Calculated properties

Zn3Cd3SeTe5 in P3m1, uniaxially strained by +3% along [0001], zero transverse strain
functional: Stillinger-Weber (force field)
wavenumber of the lowest-lying optical phonon at the Brillouin zone centre (negative if imaginary): 28.05 cm^-1

Ba2MgP2 in Cmc21
functional: LDA
mean atomic volume: 28.9 Å³/atom